DFT results

At the transition-state theory on r2SCAN+rVV10 level, the reaction [C4H9O3P]H* + MoF6 → [C4H9O3P]MoF5* + HF at a full inhibitor layer of butylphosphonic acid (bound by BuPO3H2 → PC4H10O3* + ½ H2; 5.6 per nm²) on TiN (100), bare (surface cell area 1.78 nm², p = 10 Pa) (remark: not checked against measurements; from a constrained structure, not a true saddle; its electronic state is in doubt; the adsorbed precursor is ionized, so this holds only at about one per cell; with estimated vibrations) shows an E_a(from adsorbed state, 400 °C) in the Arrhenius rate law of 3.83 eV, a log10 of the pre-exponential factor for the reaction from the adsorbed state in s⁻¹ at 400 °C of 10.8 and a log10 of the rate constant from the adsorbed state in s⁻¹ at 400 °C of -17.9.
At the transition-state theory on ωB97M-V//r2SCAN+rVV10 level, the reaction O-H* + Hf(OtBu)4 → O-Hf(OtBu)3* + tBuOH (Hf(OtBu)4 = tetrakis(tert-butoxo)hafnium) at a full inhibitor layer of butanethiol (bound by BuSH + OH* → C4H9S* + H2O; 3.3 per nm²), less one molecule per cell, on a-HfO2 slab with 6.7 surface OH per nm² (surface cell area 1.19 nm², p = 10 Pa) (remark: not checked against measurements; an unconfirmed saddle; crowded by its periodic images; one patch of a glass that a learned potential made; with estimated vibrations) shows an E_a(from adsorbed state, 250 °C) in the Arrhenius rate law of 0.14 eV and a log10 of the rate constant from the adsorbed state in s⁻¹ at 250 °C of 9.0.
According to transition-state theory on optB88-vdW//r2SCAN+rVV10, the reaction RuO4 → RuO4* (in which the surface's Si-N bond parts) at a full inhibitor layer of CF3COOH (bound by CF3COOH + NH2* → C2O2F3* + NH3; 3.4 per nm²) on a-Si3N4 with an areal density of 4.3 per nm² for NH2 and 4.3 per nm² for NH (surface cell area 1.16 nm², p = 10 Pa) (remark: not checked against measurements; from a constrained structure, not a true saddle; its edge-sharing tetrahedra may be unusually reactive; one patch of a glass that a learned potential made; the slab has a lower form; with estimated vibrations) has an E_a(from adsorbed state, 250 °C) in the Arrhenius rate law of 3.70 eV, a log10 of the rate constant from the adsorbed state in s⁻¹ at 250 °C of -23.3 and a log10 of the reaction probability at 250 °C of -33.7.
At the transition-state theory on rev-vdW-DF2//r2SCAN+rVV10 level, the reaction SiMe2(nOct)(NMe2) → C12H28NSi* + H* (by C-H scission; SiMe2(nOct)(NMe2) = (dimethylamino)dimethyl(octyl)silane) on bare Cu(111) slab (surface cell area 1.48 nm², p = 10 Pa) (remark: this method missed its lab check on sticking probabilities; crowded by its periodic images) shows an E_a(from adsorbed state, 250 °C) in the Arrhenius rate law of 1.14 eV, a log10 of the rate constant from the adsorbed state in s⁻¹ at 250 °C of 1.2, a lg(k_rev/s⁻¹), T = 250 °C of 5.9 and a log10 of the reaction probability at 250 °C of -6.4.
At the transition-state theory on rev-vdW-DF2//r2SCAN+rVV10 level, the reaction O-H* + Ru(tmm)(CO)3 → O-Ru(CO)3(tmm·H)* (Ru(tmm)(CO)3 = tricarbonyl(trimethylenemethane)ruthenium) at a full inhibitor layer of (dimethylamino)trimethylsilane (bound by SiMe3(NMe2) + H* → SiC3H9* + C2H7N; 3.4 per nm²), less one molecule per cell, on a-TiO2 slab with 4.1 surface OH per nm² (surface cell area 1.46 nm², p = 10 Pa) (remark: not checked against measurements; one patch of a glass that a learned potential made; with estimated vibrations) shows an E_a(from adsorbed state, 250 °C) in the Arrhenius rate law of 0.66 eV, a log10 of the rate constant from the adsorbed state in s⁻¹ at 250 °C of 4.9, a lg(k_rev/s⁻¹), T = 250 °C of 4.2 and a log10 of the forward rate per site in s⁻¹ at 250 °C, ignoring the reverse reaction of -4.5.
According to transition-state theory on optB88-vdW//r2SCAN+rVV10, the reaction Hf(OiPr)4 → C12H27HfO4* + H* (by C-H scission; Hf(OiPr)4 = tetraisopropoxohafnium) at a full inhibitor layer of acetic acid (bound by AcOH → C2H3O2* + ½ H2; 7.4 per nm²) on bare W(110) slab (surface cell area 1.48 nm², p = 10 Pa) (remark: not checked against measurements; from a constrained structure, not a true saddle; the inhibitors move aside, over an unknown barrier; with estimated vibrations) has an E_a(from adsorbed state, 250 °C) in the Arrhenius rate law of 4.33 eV, a log10 of the rate constant from the adsorbed state in s⁻¹ at 250 °C of -32.0 and a log10 of the reaction probability at 250 °C of -41.8.
According to transition-state theory on r2SCAN+rVV10, the reaction C5H7O2* + H2 → Hacac + H* at a full inhibitor layer of acetylacetone (enol) (bound by Hacac + OH* → C5H7O2* + H2O; 3.0 per nm²) on hydroxylated monoclinic ZrO2(-111) with 4.5 bridging OH nm⁻² (surface cell area 1.33 nm², p = 10 Pa) (remark: this method missed its lab check on layers' densities and losses) has an E_a(from adsorbed state, 250 °C) in the Arrhenius rate law of 2.29 eV, a log10 of the pre-exponential factor for the reaction from the adsorbed state in s⁻¹ at 250 °C of 11.8, a log10 of the rate constant from the adsorbed state in s⁻¹ at 250 °C of -10.3, a lg(k_rev/s⁻¹), T = 250 °C of 11.3, an Arrhenius activation energy for desorption of the gaseous product at 250 °C of 0.71 eV and a log10 of the attempt frequency for desorption of the volatile product in s⁻¹ at 250 °C of 19.0.
According to transition-state theory on optB88-vdW//r2SCAN+rVV10, the reaction [C2H5O]* + MoF6 → F* + [C2H5O]MoF5 at a full inhibitor layer of ethanol (bound by EtOH + OH* → C2H5O* + H2O; 3.4 per nm²) on a-SiO2 slab with 4.1 surface OH per nm² (surface cell area 1.45 nm², p = 10 Pa) (remark: not checked against measurements; one patch of a glass that a learned potential made; the slab has a lower form; with estimated vibrations) has an E_a(from adsorbed state, 400 °C) in the Arrhenius rate law of 0.88 eV, a log10 of the rate constant from the adsorbed state in s⁻¹ at 400 °C of 4.7, a lg(k_rev/s⁻¹), T = 400 °C of 1.4 and a log10 of the reaction probability at 400 °C of -8.0.
At the transition-state theory on r2SCAN+rVV10 level, the reaction HfCp(NMe2)3 → C11H22HfN3* + H* (by C-H scission; HfCp(NMe2)3 = (cyclopentadienyl)tris(dimethylamido)hafnium) at a full inhibitor layer of C6H6 (bound by C6H6 → C6H6*; 2.5 per nm²) on bare Ru(0001) slab (surface cell area 1.57 nm², p = 10 Pa) (remark: not checked against measurements; the inhibitors move aside, over an unknown barrier; with estimated vibrations) shows an E_a(from adsorbed state, 250 °C) in the Arrhenius rate law of 1.60 eV, a log10 of the pre-exponential factor for the reaction from the adsorbed state in s⁻¹ at 250 °C of 8.4, a log10 of the rate constant from the adsorbed state in s⁻¹ at 250 °C of -7.1 and a log10 of the reaction probability at 250 °C of -19.3.
At the transition-state theory on r2SCAN+rVV10 level, the reaction [C2H5O]* + MoOCl4 → Cl* + [C2H5O]MoOCl3 at a full inhibitor layer of ethanol (bound by EtOH + OH* → C2H5O* + H2O; 5.4 per nm²) on a-Al2O3 slab with 7.2 surface OH per nm² (surface cell area 1.11 nm², p = 10 Pa) (remark: not checked against measurements; from a constrained structure, not a true saddle; one patch of a glass that a learned potential made; the slab has a lower form; with estimated vibrations) shows an E_a(from adsorbed state, 400 °C) in the Arrhenius rate law of 0.30 eV, a log10 of the pre-exponential factor for the reaction from the adsorbed state in s⁻¹ at 400 °C of 12.8, a log10 of the rate constant from the adsorbed state in s⁻¹ at 400 °C of 10.6, a lg(k_rev/s⁻¹), T = 400 °C of 8.6 and a log10 of the reaction probability at 400 °C of -3.2.
At the transition-state theory on HSE06-D3(BJ)//r2SCAN+rVV10 level, the reaction O-H* + Ru(EtCp)2 → O-Ru(EtCp)* + EtCpH (Ru(EtCp)2 = bis(ethylcyclopentadienyl)ruthenium) at a full inhibitor layer of acetylacetone (enol) (bound by Hacac + OH* → C5H7O2* + H2O; 3.1 per nm²), less one molecule per cell, on a-Ta2O5 slab with 4.7 surface OH per nm² (surface cell area 1.27 nm², p = 10 Pa) (remark: not checked against measurements; a lower path may exist; one patch of a glass that a learned potential made; the slab has a lower form; with estimated vibrations) shows an E_a(from adsorbed state, 250 °C) in the Arrhenius rate law of 2.58 eV, a log10 of the rate constant from the adsorbed state in s⁻¹ at 250 °C of -12.8, a lg(k_rev/s⁻¹), T = 250 °C of 2.0 and a log10 of the reaction probability at 250 °C of -20.5.
At the transition-state theory on rev-vdW-DF2//r2SCAN+rVV10 level, the reaction O-H* + Hf(NMe2)4 → O-Hf(NMe2)3* + HNMe2 (Hf(NMe2)4 = tetrakis(dimethylamido)hafnium) at a full inhibitor layer of 3-hexyne (bound by hexyne + H* → C6H11*; 2.8 per nm²), less one molecule per cell, on model native oxide of Cu: Cu2O(100), bridging OH coverage 5.6 per nm² (surface cell area 1.43 nm², p = 10 Pa) (remark: not checked against measurements; with estimated vibrations) shows an E_a(from adsorbed state, 250 °C) in the Arrhenius rate law of 0.68 eV, a log10 of the rate constant from the adsorbed state in s⁻¹ at 250 °C of 2.1, a lg(k_rev/s⁻¹), T = 250 °C of 5.2 and a log10 of the reaction probability at 250 °C of -11.2.